First-principles data

crystal; case; theory; magnetic moment within the SiF's atomic spheres (at 96.31 fs) [μB]
initially bare β-Si3N4(10-10), then modified (added HF: 0.8 per nm²); recoil ejection of SiF from the surface, kick along the outward normal to the group SiF as a whole, which has 3 Si-N bonds to the surface and whose Si lies 1.58 Å below the highest atom, 1.32 nm² cell at 0 K, one trajectory after a recoil of 15.37 eV; r2SCAN molecular dynamics; 0.28